Calculated properties

Task: estimate the r2SCAN result for the (11-20) surface of SrLa4Ti4O15 (P3c1).
Answer: surface energy γ 1.22 J m-2

Task: estimate the r2SCAN result for cubic FeTiS (F-43m).
Answer: magnetic moment per atom 0.00 μ_B/atom

Q: What does r2SCAN give for rhombohedral Ba(OH)I (R3m)?
A: The formation enthalpy is -2.03 eV/atom.

Q: What does PBEsol give for hexagonal Cs2Pd3Bi3 (P-6m2)?
A: The lowest Drude plasma frequency in any crystal direction is 1.08 eV, the maximum plasma frequency over all directions is 3.90 eV, the rms Fermi velocity is 4.05 10⁵ m/s, the resistivity–mean free path product is 37.0 10⁻¹⁶ Ω m², the ρλ figure of merit along the optimum axis is 15.0 10⁻¹⁶ Ω m² and the worst-axis ρλ product is 136.1 10⁻¹⁶ Ω m².